Calculations on a parallel bilayer of MoSi2N4 in AbBcBbA BcCaCcB stacking (under a vertical pressure of 4 GPa, sites lettered from the bottom, anions in capitals) with rev-vdW-DF2 (remark: not checked against measurements) yield an interlayer distance between facing atomic planes of 2.723 Å, a change in electrostatic potential from the bottom vacuum to the top vacuum of 255.1 mV, an interlayer shear mode (SM) frequency for rigid layers of 25.8 cm-1, an ω_LBM (rigid layers) of 50.4 cm-1 and a difference in mean electrostatic potential at the atomic sites (upper layer minus lower) of 248.8 mV.
With DFT (LDA), we obtain for parallel CdI2-type ZnBr2-on-SnSe2 bilayer, AbC AbC stacked (site order bottom to top, uppercase = anion, coherently strained layers) (remark: not checked against measurements) an interlayer distance between facing atomic planes of 3.051 Å, a change in electrostatic potential from the bottom vacuum to the top vacuum of 140.1 mV, an interlayer shear mode (SM) frequency for rigid layers of 15.4 cm-1 and an ω_LBM (rigid layers) of 27.9 cm-1.
With DFT (LDA), we obtain for an antiparallel bilayer of MoGe2N4 in AbBcBbA BaAcAaB stacking (site order: bottom to top, uppercase = anion) (remark: not checked against measurements) an interlayer distance between facing atomic planes of 2.726 Å, an interlayer shear mode (SM) frequency for rigid layers of 22.9 cm-1 and an ω_LBM (rigid layers) of 29.3 cm-1.
With optB86b-vdW, we obtain for a bilayer of GaSe-type GaInS2 (S-In-Ga-S from the bottom) on GaSe in AbbA BccB stacking (site order bottom to top, uppercase = anion, coherently strained layers) (remark: not checked against measurements; sensitive to the choice of valence shells) an interlayer distance between facing atomic planes of 3.101 Å.